Calculated properties

Formula, Symmetry, Case, Functional, Result, experimental value
AlSnO2, P21/c, -, r2SCAN+rVV10, crystal density 5.40 g/cm3; energy relative to the most stable decomposition products 57 meV atom⁻¹; cohesive energy 5.64 eV/atom; electronic density of states at the Fermi level N(E_F) 0.04 per eV per atom, -
NbCoPd4, Amm2, -, r2SCAN, crystal density 10.84 g/cm3; energy relative to the most stable decomposition products 89 meV atom⁻¹; cohesive energy 4.83 eV/atom; electronic density of states at the Fermi level N(E_F) 0.40 per eV per atom, -
Fe₂ZnAl₃, I4₁22, -, r2SCAN, crystal density 4.58 g/cm3; energy relative to the most stable decomposition products 79 meV atom⁻¹; cohesive energy 3.73 eV/atom; electronic density of states at the Fermi level N(E_F) 0.33 per eV per atom, -
Fe₄Ga₂O₉, C2/m, -, r2SCAN+U, crystal density 5.11 g/cm3, -
BaCa₂O₃, C2/m, -, r2SCAN, crystal density 4.57 g/cm3; cohesive energy 5.47 eV/atom, -
ReP, P-6m2, -, r2SCAN+rVV10, crystal density 12.81 g/cm3; cohesive energy 5.93 eV/atom; electronic density of states at the Fermi level N(E_F) 0.507 per eV per atom, ReP (phase not stated): density = 12 g/cm³
La₃ScAs₄, C2/m, -, r2SCAN+rVV10, crystal density 5.83 g/cm3; energy relative to the most stable decomposition products 63 meV atom⁻¹; cohesive energy 5.36 eV/atom; electronic density of states at the Fermi level N(E_F) 0.06 per eV per atom, -
SnIrTeSe₆, P-3m1, -, r2SCAN+rVV10, crystal density 6.79 g/cm3; energy relative to the most stable decomposition products 84 meV atom⁻¹; cohesive energy 3.53 eV/atom; electronic density of states at the Fermi level N(E_F) 0.29 per eV per atom, -
CoTcO₃, R3c, -, r2SCAN, crystal density 6.49 g/cm3; energy relative to the most stable decomposition products 30 meV atom⁻¹; cohesive energy 5.33 eV/atom, -
PNO5, P212121, -, r2SCAN+rVV10, crystal density 2.42 g/cm3; energy relative to the most stable decomposition products 24 meV atom⁻¹; cohesive energy 4.39 eV/atom, -
Hf₃WN₆, P1, spin-paired calculation, r2SCAN, crystal density 10.82 g/cm3; cohesive energy 7.05 eV/atom, -
Sr2AlSbO5, Pna21, -, r2SCAN, crystal density 4.79 g/cm3; energy relative to the most stable decomposition products 71 meV atom⁻¹; cohesive energy 5.37 eV/atom, -